r²SCAN run on Hf2Zr3S10, sheet, +2.4% biaxial strain in its plane finished: energy relative to the unstrained cell = 13.76 meV/atom, mean in-plane stress, positive in tension = 2.206 N/m
LAK run on ordered Hf₀.₅Zr₀.₅O₂ (P-4m2), +1.5% biaxial strain in the (100) plane finished: energy relative to the unstrained cell = 3.404 meV/atom, mean in-plane stress, positive in tension = 3.521 GPa
PBE run on HfZrTi2O8 (I-4), +1.2% biaxial strain in the (001) plane finished: energy relative to the unstrained cell = 4.011 meV/atom, mean in-plane stress, positive in tension = 5.138 GPa
GFN1-xTB (tight binding) run on alpha-gallium(III) oxide (R-3c), +2.4% uniaxial strain along [11-20], other dimensions held finished: energy relative to the unstrained cell = 3.866 meV/atom, uniaxial stress, positive in tension = 4.708 GPa
PET-OMat-S (machine-learned potential) run on nickel monosilicide (NiSi) (Pmmn), +1.5% biaxial strain in the (001) plane finished: energy relative to the unstrained cell = 4.705 meV/atom, mean in-plane stress, positive in tension = 4.219 GPa
PET-OMat-S (machine-learned potential) run on K₄CuCrS₄ (I222), +2% biaxial strain in the (001) plane, other dimensions held finished: energy relative to the unstrained cell = 3.593 meV/atom, mean in-plane stress, positive in tension = 1.030 GPa
PBE+D3 run on Bi₃Sb (Pm), +1.5% uniaxial strain along [001] finished: energy relative to the unstrained cell = 1.154 meV/atom, uniaxial stress, positive in tension = 0.699 GPa
SevenNet-l3i5 (machine-learned potential) run on Sr2TiSnO6 (Fm-3m), +2% biaxial strain in the (001) plane, other dimensions held finished: energy relative to the unstrained cell = 11.35 meV/atom, mean in-plane stress, positive in tension = 6.610 GPa
LDA run on Pb2TiSnO6 (P4mm), +2% uniaxial strain along [110] (remark: doubtful: it relaxed to a cell whose proportions differ from the given one's by over 8%) finished: energy relative to the unstrained cell = 2.181 meV/atom, uniaxial stress, positive in tension = 2.945 GPa
PET-OMat-S (machine-learned potential) run on CdZn₂O₃ (Cm), +2.25% uniaxial strain along [100] finished: energy relative to the unstrained cell = 1.913 meV/atom, uniaxial stress, positive in tension = 2.061 GPa
PBE run on LiRh₃ (Imm2), -1.6% biaxial strain in the (100) plane (remark: doubtful) finished: energy relative to the unstrained cell = 7.981 meV/atom
PET-OMat-S+D3(BJ) (machine-learned potential) run on cubic Y2O3 (Ia-3), -1.5% biaxial strain in the (001) plane finished: energy relative to the unstrained cell = 4.620 meV/atom, mean in-plane stress, positive in tension = -3.376 GPa
PET-OMAD-S (machine-learned potential) run on In5Cl9 (R-3c), -1.2% biaxial strain in the (0001) plane finished: energy relative to the unstrained cell = 0.859 meV/atom, mean in-plane stress, positive in tension = -0.465 GPa
SevenNet-l3i5 (machine-learned potential) run on HfGeSi₄N₈ (Pm), +2.4% biaxial strain in the (001) plane finished: energy relative to the unstrained cell = 12.90 meV/atom, mean in-plane stress, positive in tension = 7.081 GPa
PBE run on HfWN₂ (P-6), -2.25% biaxial strain in the (0001) plane (remark: doubtful) finished: energy relative to the unstrained cell = 23.62 meV/atom
PET-OMAD-S (machine-learned potential) run on SrSnNbTiO₆ (F-43m), +1.5% biaxial strain in the (001) plane finished: energy relative to the unstrained cell = 6.105 meV/atom, mean in-plane stress, positive in tension = 5.124 GPa
rigid-ion Morse (force field) run on Ba2ZrSnO6 (P4/mmm), -1.5% uniaxial strain along [001] finished: energy relative to the unstrained cell = 2.959 meV/atom, uniaxial stress, positive in tension = -4.483 GPa
WC run on cubic zinc sulphide, +1% uniaxial strain along [110] finished: energy relative to the unstrained cell = 0.568 meV/atom, uniaxial stress, positive in tension = 0.951 GPa
PBE run on wurtzite mercury telluride, +2.4% biaxial strain in the (11-20) plane finished: energy relative to the unstrained cell = 7.080 meV/atom, mean in-plane stress, positive in tension = 1.292 GPa
PET-MAD-S 1.6 (machine-learned potential) run on VCoSi (Amm2), +3% biaxial strain in the (001) plane finished: energy relative to the unstrained cell = 26.38 meV/atom, mean in-plane stress, positive in tension = 11.51 GPa
PBEsol run on Pt₃Zn₃Sn₂ (P-6m2), +1.5% biaxial strain in the (0001) plane finished: energy relative to the unstrained cell = 3.492 meV/atom, mean in-plane stress, positive in tension = 2.071 GPa
MEAM (force field) run on MnFeCoNi₅ (Pmm2), +1.2% biaxial strain in the (001) plane finished: energy relative to the unstrained cell = 2.399 meV/atom, mean in-plane stress, positive in tension = 2.786 GPa
MACE-MPA-0 (machine-learned potential) run on ScZnAlO₄ (R3m), -1% biaxial strain in the (0001) plane finished: energy relative to the unstrained cell = 2.097 meV/atom, mean in-plane stress, positive in tension = -3.065 GPa
PET-OMat-S (machine-learned potential) run on Cu₂NiSn (Cmcm), -1% biaxial strain in the (001) plane finished: energy relative to the unstrained cell = 1.549 meV/atom, mean in-plane stress, positive in tension = -1.861 GPa